KVI3 in P63/mmc, no. 194 / DFT-HSE06 (remark: not the ground state; without LO-TO splitting) / highest Γ-point phonon frequency 231 1/cm
La4TeSe3At4 in Cm, no. 8 / rVV10 / average volume per atom 40 A^3/atom
ZrSSe in C2/m / r2SCAN+rVV10 / average volume per atom 25 A^3/atom
ordered Sc0.5In0.5N in R-3m, no. 166 / DFT (LDA) / formation energy from the elements -1.2 eV per atom